First-principles data

Li₅Pt₂H₉ (lithium platinum hydride) (I4/mcm, no. 140) was studied in r2SCAN, where its atomization energy per atom with SOC equals 2.93 eV/atom. Within r2SCAN, rock-salt CaO is found to have an rms vibrational amplitude of calcium along a single axis at T = 0 K of 0.044 angstrom and an rms vibrational amplitude of oxygen along a single axis at T = 0 K of 0.057 angstrom. RbNa₂TaSe₄ (rubidium sodium tantalum selenide) (I4̄2m, no. 121) was studied in r²SCAN+rVV10 (remark: has imaginary modes), where its lowest phonon frequency ω_min (imaginary shown as negative) equals -39 cm-1, its phonon cut-off frequency ν_max equals 295 cm-1 and its highest zone-centre LO frequency equals 295 cm-1. Ba2Mg2Sb2O (P63/mmc) was studied in r²SCAN+rVV10 (remark: without LO-TO splitting), where its top zone-centre optical mode equals 637 cm-1. Within r2SCAN, LiYSiO₄ (P2₁/c, no. 14) is found to have a Si a-axis RMS displacement at 298 K of 0.060 angstrom, an rms vibrational amplitude of Si in the b direction at 298 K of 0.069 angstrom, a u_rms of Si along c at 298 K of 0.063 angstrom, an O a-axis RMS displacement at 298 K of 0.080 angstrom, an rms vibrational amplitude of O in the b direction at 298 K of 0.080 angstrom and a u_rms of O along c at 298 K of 0.082 angstrom. Electron transport in Bi₂TeO₆ (Cmce, no. 64) was studied in r²SCAN + SOC, where its Seebeck coefficient α for a doping density of 1e+18/cm³ at 600 K equals -486 μV K⁻¹, its Seebeck coefficient α for a doping density of 1e+19/cm³ at 600 K equals -291 μV K⁻¹, its Seebeck coefficient α for a doping density of 1e+20/cm³ at 600 K equals -122 μV K⁻¹ and its Seebeck coefficient α for a doping density of 1e+21/cm³ at 600 K equals -52 μV K⁻¹. Within r2SCAN, cubic antiperovskite Ca₃PN is found to have a static dielectric constant ε0 of 41.8. Within r2SCAN, Sm3RuO7 (Amm2) is found to have an rms vibrational amplitude of samarium along a single axis at T = 298 K of 0.079 angstrom, an rms vibrational amplitude of ruthenium along a single axis at T = 298 K of 0.063 angstrom and an rms vibrational amplitude of oxygen along a single axis at T = 298 K of 0.096 angstrom.